Calculated properties

Ga₂Nb₄O₁₃ [C2/m] by r²SCAN (remark: without LO-TO splitting) => highest zone-center phonon 1000 cm-1